Calculated properties

## ZnHgBr₄, 2D sheet, +1.2% biaxial strain in its plane
LDA results
direction-averaged hole mass m_h (harmonic mean): 0.783 m₀